Calculated properties

free-standing (01-11) film of 8 cation layers cut from hexagonal (P-3m1) La2O3, Miller indices referred to a 3.9 × 3.9 × 6.1 Å cell, clean surface; r2SCAN+rVV10 (remark: not checked against measurements); tensile (+) or compressive (−) surface stress along the cell's 3.93 Å axis: 1.99 N/m; surface stress component perpendicular to the 3.93 Å axis (positive in tension): 1.12 N/m; shear surface stress along the 3.93 Å cell edge (absolute value): 0.01 N/m